DFT results

Calculations on Ni2PtPdSiGe (No. 11) with N12 (remark: doubtful: it includes the strain energy of another functional's geometry) yield an alloy formation enthalpy from the P21/m parent compounds PdPtNi2Ge2 and PdPtNi2Si2 of 5.418 meV per atom.